First-principles data

RPBE gives Ti solute at the fcc Rh Σ7 (321)[-111] STGB (solute concentration per unit boundary area: 1.23 nm⁻²) (remark: the same calculation in r2SCAN missed its lab check; the solute's site lies off the boundary plane) an impurity segregation energy at its preferred segregation site, relative to its preferred site in bulk rhodium (negative if bound) of -0.03 eV.